DFT results

Q: What does r2SCAN give for Sr3Si2B6O16 (P-1)?
A: The band-gap shift per unit pressure is 81.9 meV/GPa, the theoretical dE_g/d ln V is -7.55 eV, the theoretical derivative of the smallest direct gap with respect to ln V is -7.47 eV and the bulk modulus (K) is 92.1 GPa.

Q: What does r2SCAN give for BaGaSi (P6_3/mmc)?
A: The optical absorption per unit volume of a small spherical particle in water between 400 and 700 nm is 12 μm²/μm³ and the optical absorption per unit volume of a small spherical particle in water between 700 and 1350 nm is 7.6 μm²/μm³.

Task: estimate the r2SCAN result for Li4CaB10O16(OH)4 (Pnc2).
Answer: elastic stiffness C44 24.5 GPa, elastic stiffness C55 35.7 GPa and elastic stiffness C66 72.3 GPa

Q: What does r2SCAN give for FeNi12Al3 (P4/mmm)?
A: The ωp is 3.81 eV, the √⟨v_F²⟩ is 3.53 ×10⁵ m/s, the product of resistivity and mean free path is 14.3 ×10⁻¹⁶ Ω m², the min. plasma freq. is 3.12 eV, the ħω_p (max) is 4.11 eV and the resistivity–mean free path product along the best axis is 12.3 ×10⁻¹⁶ Ω m².

Task: estimate the r2SCAN result for ordered Ba0.4Sr0.6Nb2O6 (P1).
Answer: mean Ba Bader volume 23.4 Å^3, mean Sr Bader volume 16.1 Å^3, mean Nb Bader volume 9.1 Å^3 and mean O Bader volume 14.4 Å^3

Task: estimate the r2SCAN result for CrRh2Zn (P4/mmm).
Answer: mean Cr Bader volume 9.7 Å^3, mean Rh Bader volume 16.7 Å^3 and mean Zn Bader volume 10.7 Å^3

Q: What does r2SCAN give for ScPd2In4 (P4/mmm)?
A: The number of 5p electrons per indium atom in filled states is 2.1 and the indium 5p band centre (filled states only, Fermi level at zero) is -3.20 eV.

Task: estimate the r2SCAN result for Ba3SrRhO6 (R-3c).
Answer: magnetic moment at the Rh site 0.53 Bohr magnetons

Task: estimate the r²SCAN+rVV10 result for InGaSnF6 (P3m1).
Answer: energy above the hull (EAH) 80 meV per atom, cohesive energy (E_coh) 4.10 eV per atom, density 4.95 g/cm3 and SOC-corrected formation energy -2.488 eV per atom

Q: What does r2SCAN give for Ni3VS4 (P-43m)?
A: The mean Bader effective charge QB of Ni is 0.52 e, the mean Bader effective charge QB of V is 1.40 e and the mean Bader effective charge QB of S is -0.74 e.

Q: What does r²SCAN+rVV10 give for CdC10N2H8Br2 (Cmmm)?
A: The mean N Bader volume is 14.0 Å^3, the mean H Bader volume is 5.8 Å^3, the mean Cd Bader volume is 16.0 Å^3, the mean C Bader volume is 11.2 Å^3 and the mean Br Bader volume is 36.7 Å^3.

Task: estimate the r²SCAN+rVV10 result for TeSe2 (C2).
Answer: elastic stiffness C44 28.9 GPa, elastic stiffness C55 25.3 GPa, elastic stiffness C66 10.8 GPa, elastic stiffness C15 6.5 GPa, elastic stiffness C25 -8.5 GPa and elastic stiffness C35 2.6 GPa

Q: What does r2SCAN give for Na3Cr3TiS8 (R-3m)?
A: The me* in the ab plane is 1.1 mₑ and the electron effective mass me* along the c direction is 8.3 mₑ.

Q: What does r²SCAN shifted to the HSE06 gap give for MgCN2 (Pnma)?
A: The na(589 nm) is 1.88, the refractive index at 589 nm for light polarized along b is 1.65 and the index of refraction along c at a wavelength of 589 nm is 2.21.

Task: estimate the r2SCAN result for RhPdAgIn (F-43m).
Answer: shortest Pd–Ag distance 2.76 Å, shortest Rh–Ag distance 2.76 Å and shortest Rh–In distance 2.76 Å

Q: What does r2SCAN give for K3(B12H12)Cl (R-3m)?
A: The me* in the ab plane is 0.46 mₑ and the electron effective mass me* along the c direction is 0.51 mₑ.